Q: What does rSCAN give for cubic ordered LiZn0.25Cd0.75As (space group P-43m, no. 215) (remark: doubtful: it includes the strain energy of another functional's geometry)?
A: The ΔH_mix relative to LiCdAs (F-43m) and LiZnAs (F-43m) is 5.645 meV/atom.